Calculated properties

crystal  case  theory  remark  IR band intensity per simulation cell (electric field along the surface normal) [km/mol]
bare (0001)-oriented Ru  band of the C-C stretch of CH bonded to two C and Ru (mixed with the C-C stretch of CH bonded to two C; the lower in wavenumber of 2 such; one mode per cell) at the reacting site before the step C5H5* + H* → CpH (earlier: CpH dissociates at a bond to H), 1.0 nm² cell  PBEsol  not checked against measurements  1.2